DFT results

We ran LDA on rhombohedral InGaSeTe (R3m) and found that its atomic volume is 28.7 Å³/atom.

We ran PET-OMat-S (machine-learned potential) on a neutral Te vacancy (V_Te) (site 2 of 2) in trigonal Mo2SSeTe2 (P3m1) (24-atom supercell, referenced to the pure elements) (remark: doubtful: it includes the strain energy of another functional's geometry) and found that its ΔE_f is 2.21 eV.